Simulation summary

* MoSi2 (space group I4/mmm), cleavage through a sheet of Sc on Mo sites in the (001) plane, C11b structure, 2.44 Sc per nm² or 1 per 4 primitive cells of the plane, neutral cell, cut between atomic planes 1.33 Å apart, with Si outermost on both sides: r²SCAN (remark: not checked against measurements) change in relaxed cleavage energy per scandium atom (energy of segregation from the crystal to the cleaved surface, negative means embrittlement) -2.12 eV, relative change in relaxed work of separation with respect to the pure crystal -16.8 %, relaxed W<sub>sep</sub> (total for the two surfaces) 4.10 J m⁻²